Computed values

Within DD-r2SCAN, tin-site cobalt in tetragonal rutile SnO$_2$ (energetically preferred configuration in each charge state) (remark: the spin is unsure; not checked against measurements) is found to have a relaxation volume (charge state +1, electron reservoir at the VBM) of -9.9 Å^3 and a trace of the relaxation volume tensor for q = +1, E$_F$ at the CBM of -1.3 Å^3.

Within TASK on r2SCAN+rVV10 geometries, 2H-MoTe2 (P63/mmc) with Sb on 2.08% of the Te sites (5.4×10²⁰ cm⁻³) (bulk layered crystal, periodic array of neutral dopants, at the undoped r2SCAN+rVV10 lattice, no spin-orbit coupling) (remark: the same calculation in HSE06 missed its lab check) is found to have a Moss–Burstein shift from rigid-band doping of the pure host to the same hole concentration of 0.100 eV, a rigid-band optical mass of the undoped host at the same hole density of 1.13 m0 and a ħω_p (unscreened, undoped host in the RBA, equal hole density) of 0.813 eV.

a Ga dangling bond (backed by two As and one O) near the interface of Al2O3 on Ga-terminated GaAs(001) (0.8 Å into the GaAs from interface 1, the upper cation-terminated (001) face of GaAs against Al2O3, total charge 0, reaction: among the atoms of Ga-H + HF, a step that breaks Ga-H, Al-O, Al-O, O-Al and F-H and forms Ga-O, O-Al, O-Al, Al-F, Al-F, Al-O, Al-O and H-H) was studied in HISS (remark: one path at one site in one model; the start was held apart, and is no minimum; the products have a lower arrangement; not checked against measurements), where its energy difference between final and initial states, E$_f$ − E$_i$ equals -1.19 eV.

Within rev-vdW-DF2, N$_2$H$_4$(a) → NH$_2$NH(a) + H(a) on Ru(0001) precovered with 1.3 hexafluoroacetylacetonato ligands/nm² (1.59 nm² cell, hfac: hexafluoroacetylacetonate) (remark: this method missed its lab check on clean surfaces' barriers) is found to have an activation energy from the adsorbed reactant of 1.20 eV and a reverse activation barrier from the separately adsorbed products of 1.62 eV.

Within rev-vdW-DF2, Co(CO)$_3$(NO) adsorbed on the Si-terminated CoSi$_2$(111) surface pre-covered by 5.4 I nm⁻² (lateral cell area: 1.12 nm²) is found to have a r$_{max}$(Co–C), adsorbate-internal bonds of 1.80 angstrom, an internal C-O bond length of the adsorbate of 1.15 angstrom, an internal Co-N bond length of the adsorbate of 1.65 angstrom and an internal N-O bond length of the adsorbate of 1.16 angstrom.

tetragonal (P42/nmc) Hf0.5Zr0.5O2 with Ge on 6.25% of the cation sites and Ce on 6.25% of the cation sites (stress-free, one quasi-random Hf14Zr14Ge2Ce2O64 cell) was studied in HSE06 (remark: the same calculation in r2SCAN+rVV10 missed its lab check; functionals disagree widely), where its tr(ε^S)/3 (static, relative) equals 32.4, its smallest eigenvalue of the static ε$_r$ tensor at zero strain change equals 29.9, its intermediate principal clamped static permittivity ε^S equals 30.2 and its largest eigenvalue of the static dielectric tensor at fixed strain equals 37.1.

vacancy-compensated La-doped ZnO in the layered hexagonal phase, kept flat, with 8.33% La and 4.17% vacancies per cation site (cell and ions relaxed to zero stress, single Zn$_{42}$La$_4$O$_{48}$ SQS cell) was studied in r2SCAN (remark: the same calculation in HSE06 missed its lab check), where its calculated band-gap energy (counting any defect levels) equals 1.43 eV.

Within r2SCAN on HSE06 geometries, chromium at a substitutional site in Ge (at the measured lattice, charge -1, spin 3/2, about C3v symmetry, nucleus: Cr with 4 Ge at 2.45 to 2.46 Å, part of the defect and with the most spin) (remark: not checked against measurements; may be spin-contaminated; sensitive to the k-mesh; rough, as it's sensitive to the k-mesh) is found to have a ⁵³Cr quadrupole coupling constant of 25.9 MHz.

Al(CH$_3$)$_2$Cl adsorbed on the Al-terminated Al$_3$Ta(110) surface pre-covered by 8.6 Cl nm⁻² (lateral cell area: 1.4 nm²) was studied in RPBE//rev-vdW-DF2 (remark: the same calculation in rev-vdW-DF2 missed its lab check on clean surfaces; the surface itself rearranges; an adsorbed state may be short-lived; the layer has a lower arrangement that the search missed; may include a further rebuilding of the surface), where its adsorption energy ΔE$_{ads}$ (exothermic negative) equals 2.56 eV and its shift in adsorption energy vs. the clean surface (positive if weaker) equals 3.19 eV.

The band of the Hf-O stretch of O bonded to C and Hf (mixed with the skeletal bend at O bonded to C and Hf; rock of CH3 bonded to C; the higher in wavenumber of 2 such; one mode per cell) at the reacting site after the step O-H* + Hf(OEt)4 → O-Hf(OEt)3* + EtOH on Q³ α-cristobalite SiO$_2$(101) surface (4.9 SiOH nm⁻²) (A$_{cell}$ = 1.6 nm²) was studied in r2SCAN+rVV10 (remark: the product may have lower forms), where its bond length averaged over the stretching bonds equals 1.985 angstrom, its longitudinal Cartesian force constant between the bonded atoms equals 16.6 eV/Å² and its fraction of the band's vibrational character from the assigned motion equals 45 %.

One impact of a neutral 75 eV Ar atom on pristine tungsten (110) surface (normal incidence, aimed at a point 0.1 Å from the middle of the widest gap between the top atoms, trajectory passing 1.57 Å and 1.73 Å from two topmost W atoms, slab at 0 K, at peak force on the projectile) was studied in PBEsol on r2SCAN geometries (remark: not checked against measurements; one trajectory, not a mean), where its PE vs. resting slab + distant projectile equals 49.79 eV.

Within transition-state theory with Eckart tunneling on PW6B95-D3(BJ)//ωB97X-D3(BJ) (ωB97X-V for some structures), the gas-phase insertion RuCl2(CO)3 + SiF2 → Ru(SiClF2)Cl(CO)3 (remark: the same calculation in ωB97M-V missed its lab check on rates; in ωB97M-V at 300 °C it's limited by collisions, so only an upper bound; part of the path wasn't followed, so the barrier may be higher; overstated, as the saddle lies below the reactants; may be far slower at low pressure) is found to have a log₁₀ of the rate coefficient in cm³ molecule⁻¹ s⁻¹ at 100 °C in the high-pressure limit of -9.5, a log₁₀ of the rate coefficient in cm³ molecule⁻¹ s⁻¹ at 200 °C in the high-pressure limit of -9.5, a log₁₀ of the rate coefficient in cm³ molecule⁻¹ s⁻¹ at 300 °C in the high-pressure limit of -9.4 and a log₁₀ of the rate coefficient in cm³ molecule⁻¹ s⁻¹ at 400 °C in the high-pressure limit of -9.4.